## Y2SbTe (R3m)
rSCAN results
volume: 30.0 Å³ per atom

## RuSn (P2_13)
DFT-PBEsol results
formation energy: -0.07 eV per atom